We ran r2SCAN on Te$_3$MoO$_{12}$ (P4/mmm) and found that its ΔE$_f$ is -1.08 eV per atom.